DFT results

Calculations on Ni$_{3}$P (Cmcm) with r²SCAN yield a resistivity at 300 K with current parallel to a of 13 μΩ·cm, a resistivity ρ$_{b}$ at T = 300 K of 7.5 μΩ·cm and an electrical resistivity along the c axis at 300 K of 18 μΩ·cm. In experiments on Ni3P (I-4), the resistivity is 48.5 μΩ cm (293 K).
Calculations on Mo$_{2}$AlC (R3m) with r²SCAN yield a resistivity at 300 K with current parallel to a of 13 μΩ·cm and an electrical resistivity along the c axis at 300 K of 35 μΩ·cm.
Calculations on Ti$_{3}$Ir$_{2}$Ga$_{3}$ (P-62m) with PBEsol + SOC yield a resistivity at 300 K with current parallel to a of 120 μΩ·cm and an electrical resistivity along the c axis at 300 K of 57 μΩ·cm.
Calculations on CoGa$_{4}$Al (I4/mcm) with r²SCAN yield a resistivity at 300 K with current parallel to a of 100 μΩ·cm and an electrical resistivity along the c axis at 300 K of 71 μΩ·cm.
Calculations on SrMg$_{2}$Pd (Cmcm) with r²SCAN yield a resistivity at 300 K with current parallel to a of 18 μΩ·cm, a resistivity ρ$_{b}$ at T = 300 K of 27 μΩ·cm and an electrical resistivity along the c axis at 300 K of 12 μΩ·cm.
Calculations on CaYPt$_{2}$ (P4/mmm) with r²SCAN yield a resistivity at 300 K with current parallel to a of 6.9 μΩ·cm and an electrical resistivity along the c axis at 300 K of 7.0 μΩ·cm.
Calculations on Sc$_{8}$C$_{3}$N (R-3m) with r²SCAN yield a resistivity at 300 K with current parallel to a of 22 μΩ·cm and an electrical resistivity along the c axis at 300 K of 110 μΩ·cm.
Calculations on CoPt$_{5}$ (P4/mmm) with GGA-PBEsol yield a resistivity at 300 K with current parallel to a of 11 μΩ·cm and an electrical resistivity along the c axis at 300 K of 16 μΩ·cm.
With r²SCAN, we obtain for GeP$_{3}$ (R-3m) a resistivity at 300 K with current parallel to a of 29 μΩ·cm and an electrical resistivity along the c axis at 300 K of 14 μΩ·cm.
With PBEsol + SOC, we obtain for Ti4WIr3 (I4/mmm) a resistivity at 300 K with current parallel to a of 34 μΩ·cm and an electrical resistivity along the c axis at 300 K of 76 μΩ·cm.
Calculations on Sc6InS4 (Cmcm) with r²SCAN yield a resistivity at 300 K with current parallel to a of 73 μΩ·cm, a resistivity ρ$_{b}$ at T = 300 K of 86 μΩ·cm and an electrical resistivity along the c axis at 300 K of 170 μΩ·cm.
With r²SCAN, we obtain for Y$_{5}$SiS$_{4}$ (I4/m) a resistivity at 300 K with current parallel to a of 21 μΩ·cm and an electrical resistivity along the c axis at 300 K of 18 μΩ·cm.
Calculations on SrMg$_{2}$Cu$_{2}$Ge$_{2}$ (R-3m) with r²SCAN yield a resistivity at 300 K with current parallel to a of 15 μΩ·cm and an electrical resistivity along the c axis at 300 K of 35 μΩ·cm.
With PBEsol + SOC, we obtain for LaAu$_{2}$Si$_{2}$ (I4/mmm) a resistivity at 300 K with current parallel to a of 20 μΩ·cm and an electrical resistivity along the c axis at 300 K of 16 μΩ·cm.
Calculations on PrRhIn (P-62m) with r²SCAN yield a resistivity at 300 K with current parallel to a of 92 μΩ·cm and an electrical resistivity along the c axis at 300 K of 49 μΩ·cm.
With r²SCAN, we obtain for BaPtIn$_{2}$ (Cmcm) a resistivity at 300 K with current parallel to a of 30 μΩ·cm, a resistivity ρ$_{b}$ at T = 300 K of 37 μΩ·cm and an electrical resistivity along the c axis at 300 K of 24 μΩ·cm.
With r²SCAN, we obtain for HoPt (Pnma) a resistivity at 300 K with current parallel to a of 19 μΩ·cm, a resistivity ρ$_{b}$ at T = 300 K of 16 μΩ·cm and an electrical resistivity along the c axis at 300 K of 30 μΩ·cm.
With PBEsol + SOC, we obtain for Ca2Au6Ge3 (P-62m) a resistivity at 300 K with current parallel to a of 100 μΩ·cm and an electrical resistivity along the c axis at 300 K of 30 μΩ·cm.
Calculations on LuB$_{2}$C$_{2}$ (P4/mbm) with r²SCAN yield a resistivity at 300 K with current parallel to a of 19 μΩ·cm and an electrical resistivity along the c axis at 300 K of 20 μΩ·cm.
With r²SCAN, we obtain for V$_{5}$RuSi$_{2}$ (P-4m2) a resistivity at 300 K with current parallel to a of 56 μΩ·cm and an electrical resistivity along the c axis at 300 K of 40 μΩ·cm.
Calculations on MnIr5 (Cmmm) with GGA-PBEsol yield a resistivity at 300 K with current parallel to a of 10 μΩ·cm, a resistivity ρ$_{b}$ at T = 300 K of 14 μΩ·cm and an electrical resistivity along the c axis at 300 K of 8.8 μΩ·cm.
Calculations on Zr6RuTe2 (P-62m) with PBEsol + SOC yield a resistivity at 300 K with current parallel to a of 130 μΩ·cm and an electrical resistivity along the c axis at 300 K of 26 μΩ·cm.
Calculations on Nb$_{4}$AlC$_{3}$ MAX phase with r²SCAN yield a resistivity at 300 K with current parallel to a of 34 μΩ·cm and an electrical resistivity along the c axis at 300 K of 84 μΩ·cm. When it is measured, the resistivity is 120 μΩ cm (ceramic, in the basal plane, 298 K, highly oriented (textured) sample) and the resistivity is 200 μΩ cm (ceramic, along c, 298 K, highly oriented (textured) sample).
Calculations on SrRu$_{2}$P$_{2}$ (I4/mmm) with r²SCAN yield a resistivity at 300 K with current parallel to a of 22 μΩ·cm and an electrical resistivity along the c axis at 300 K of 25 μΩ·cm.